Computed values

CsNbB2O6 (Pmn21, No. 31) by HSE06 → theoretical least direct gap 5.08 eV, theoretical band gap with spin-orbit coupling 4.81 eV
BaB2C8 (Cc, No. 9) by HSE06 → theoretical least direct gap 0.74 eV, density 2.89 g/cm³, energy above competing phases 9 meV/atom